Calculated properties

crystal, symmetry, functional, result
Cr4GaAl, Cmmm, DFT-r2SCAN, magnetic moment 0.00 μ_B/atom
monoclinic PaOBr, C2/m, r2SCAN+rVV10, m_e* along a 1.7 m_e; effective electron mass in the b direction 4.1 m_e
monoclinic NpY2K2Se6, C2/m, r2SCAN+rVV10, electron occupation of the 3p subshell per potassium atom 6.0; normalized first moment of the occupied K 3p projected density of states about the VBM -13.08 eV; electron occupation of the 4d subshell per yttrium atom 1.7; electron occupation of the 6d subshell per neptunium atom 2.3; electron occupation of the 5f subshell per neptunium atom 3.9; normalized first moment of the occupied Np 5f projected density of states about the VBM -0.47 eV
triclinic Mg7Ba2F18, P-1, DFT-HSE06, "calculated smallest direct band-gap energy E_g,dir 9.63 eV; calculated band gap with SOC 9.62 eV"
orthorhombic ZnRhCa, Imma, DFT-r2SCAN, resistivity–mean free path product along the worst axis 22.8 ×10⁻¹⁶ Ω m²
Fe4Zn9, I-43m, DFT-r2SCAN, saturation magnetic polarisation J_s 0.69 T; spin polarization of the density of states at the Fermi level -8 %
Tl4CoBr6, Cc, r2SCAN+U+rVV10, magnitude of m_s(Co) with SOC 2.57 Bohr magnetons; net spin magnetisation including spin-orbit coupling 3.00 μB per formula unit
rhombohedral Ti3ON, R3c, DFT-r2SCAN, formation energy per atom -1.95 eV atom⁻¹